Calculated properties

When ReNCl4 [No. 79] (at 6 GPa) is calculated with LDA, the cell volume per atom is 18 Å³ per atom.

When MoSiGe [P3212] (at 6 GPa) is calculated with HISS, the cell volume per atom is 13 Å³ per atom.